Crystal & Space group & System & Method & Remark & Calculated band-gap energy [eV] & experiment \\
\hline
SnGa$_{5}$Ba$_{5}$ & P-6m2 & biaxial ε$_{∥}$ = +1.2%, (0001) plane & DFT-PBEsol & - & 0.00 & - \\
PAt$_{3}$ & R-3 & biaxial ε$_{∥}$ = +1.5%, (0001) plane & HSE06+D3(BJ) & - & 2.16 & - \\
ZnAuI₃ & C2/m, #12 & - & DFT-HSE06 & doubtful: the cell's symmetry or starting geometry may have kept it from a lower structure & 1.85 & - \\
Zn$_{12}$Cr & Im-3 & - & DFT-PBEsol & not the ground state & 0.00 & - \\
ScSrBaSbO$_{6}$ & R3 & - & DFT-r2SCAN & - & 4.32 & - \\
RhLiRb$_{2}$F$_{6}$ & Fm-3m & - & DFT-HSE06 & - & 4.44 & - \\
montroydite (HgO) & - & - & r2SCAN+rVV10 & - & 1.32 & band gap 2.19 eV (photoconductivity) \\
Mo$_{2}$VSe$_{6}$ & P-31m & - & r2SCAN+rVV10 & - & 0.00 & - \\
Sn$_{3}$Hg$_{2}$Pb$_{3}$S$_{8}$ & Cm & - & B1WC & doubtful & 0.65 & - \\
Mn$_{3}$Ta$_{2}$Ge & R-3m & parallel spin configuration & DFT-PBEsol & - & 0.00 & - \\
ordered PtGe$_{0.5}$Si$_{0.5}$ & P4/nmm & - & DFT (LDA) & - & 0.00 & - \\
SnZnY$_{2}$O$_{6}$ & C2/m & at p = 7.5 GPa & DFT-HSE06 & - & 4.64 & - \\
Hf3Zr2VN6 & P3m1 & +1% biaxial strain in the (0001) plane & DFT-HSE06 & - & 0.00 & - \\
CsAsCl$_{6}$ & F-43m & - & DFT-HSE06 & - & 2.55 & - \\
Sr3Ru2O7 & I4/mmm & +2% biaxial strain in the (110) plane & DFT-r2SCAN & - & 0.00 & - \\
FeZrYGe$_{2}$ & C2/m & - & DFT-HSE06 & - & 0.00 & - \\
TaCs₂Cl₄I₂ & I4/mmm, #139 & - & OFR2 & - & 0.00 & - \\
NaIn4I5 & R-3m & - & DFT-HSE06 & - & 1.97 & - \\
C$_{18}$H$_{16}$S$_{2}$ & P2$_{1}$/c & at p = 1.5 GPa & optB88-vdW & - & 2.52 & - \\
C$_{3}$Te$_{8}$ & P-1 & - & rev-vdW-DF2 & - & 0.18 & - \\
CaSrSCl$_{2}$ & P2/m & - & SOGGA11-X & - & 6.59 & - \\
C$_{6}$H$_{4}$FNO & P2$_{1}$ & - & DFT (LDA) & - & 0.38 & - \\
PtSe$_{5}$SF$_{2}$ & P1 & - & evGW@r2SCAN & - & 2.01 & - \\
CdZn4O5 & I4/mmm & - & mBJ & - & 1.90 & - \\